Simulation summary

- Hdmap adsorbed on Al-terminated NiAl(100), Hdmap: 1-dimethylamino-2-propanol: r2SCAN+rVV10//rev-vdW-DF2 (remark: the same calculation in rev-vdW-DF2 missed its lab check on binding energies) harmonic ΔG_ads at 200 °C, 10 Pa -0.34 eV, harmonic ΔG_ads at 300 °C, 10 Pa -0.04 eV, harmonic ΔG_ads at 400 °C, 10 Pa 0.25 eV